When tetragonal Fe5ZnO8 (I-4m2) is calculated with r2SCAN+U, the E_above_hull is 8 meV atom⁻¹ and the density is 5.16 g/cm3. We ran DFT (r2SCAN) on triclinic CoLaN3 (P-1) and found that its volume per atom is 15.4 A^3/atom.